Calculated properties

compound; symmetry; system; method; remark; formation energy [eV]
CoMnGe; P31m, no. 157; neutral Ge vacancy (VGe) (next to 3 Co and 6 Mn), relative to the pure elements, supercell of 27 atoms; vdW-DF2; doubtful: it includes the strain energy of another functional's geometry; 0.32
Nb2CP MAX phase; -; neutral C vacancy (VC), relative to the pure elements, supercell of 32 atoms; rev-vdW-DF2; doubtful: it includes the strain energy of another functional's geometry; 1.47
ZnCu6Ni; P4/mmm, no. 123; neutral H interstitial defect (H_i), relative to the pure elements, supercell of 32 atoms; HSE; doubtful: it includes the strain energy of another functional's geometry; 0.25
Sr2ZnAsBi; Cmc21; neutral Sr vacancy (10-fold site), 30-atom cell, from the pure elements; r²SCAN; doubtful; 4.04
BaCa3Se4; P4/mmm; neutral Ba vacancy, 32-atom cell, from the pure elements; r²SCAN+D3(BJ)-ATM; doubtful: it includes the strain energy of another functional's geometry; 7.29
CuBaO2; P4/mmm, no. 123; neutral O vacancy (VO), relative to the pure elements, supercell of 32 atoms; r²SCAN; -; 2.14
IrTa4C2; P2_1/m, no. 11; neutral Ta vacancy (VTa) (3-fold site), relative to the pure elements, supercell of 28 atoms; PET-OMat-S (machine-learned potential); -; 3.52
SrPt2Zn4; P42/mnm; neutral Sr interstitial, 28-atom cell, from the pure elements; AM05; doubtful: it includes the strain energy of another functional's geometry; 3.15
Ti4BTe2; I4/m; neutral B interstitial, 28-atom cell, from the pure elements; r²SCAN+SOC; doubtful: it includes the strain energy of another functional's geometry; 0.05
ordered Hf0.25Zr0.75S0.25Te1.75; P3m1, no. 156; neutral antisite Zr on the Te sublattice (ZrTe) (site 4 of 7), relative to the pure elements, supercell of 48 atoms; optB88-vdW; doubtful: it includes the strain energy of another functional's geometry; 3.03
Ge5Si2; Imm2, no. 44; neutral Ge vacancy (VGe) (site 5 of 6), Ge-rich case, periodic cell with 28 atoms; GGA-PBEsol; doubtful; 2.36
Cr3GaTiSe8; R3m; neutral Se vacancy (next to 3 Cr), 26-atom cell, from the pure elements; MACE-MPA-0 (machine-learned potential); -; 1.97